## Cu (copper) (No. 225)
Meep, on r2SCAN results
polarization extinction ratio (PER) of the wire grid at 193 nm: 10.0 dB
optical transmission through the wire-grid polarizer (WGP) at 193 nm: 23 %

## Au<sub>3</sub>Ba<sub>3</sub>Pd<sub>2</sub> (No. 189)
DFT (r2SCAN) results
enthalpy of formation: -0.69 eV atom⁻¹